r2SCAN predicts that Co substituting for Mo in La2MoO6 (space group I41/acd) (1 in 4) has an energy of substitution of 7.9 eV.
PBEsol gives the (1 1 0) Ta3HfSi2 surface (space group Fmm2, #42) (thickness t = 6.6 Å) a mean density of states in a window of roughly ±0.2 eV centred on EF of 0.918 states/eV per atom.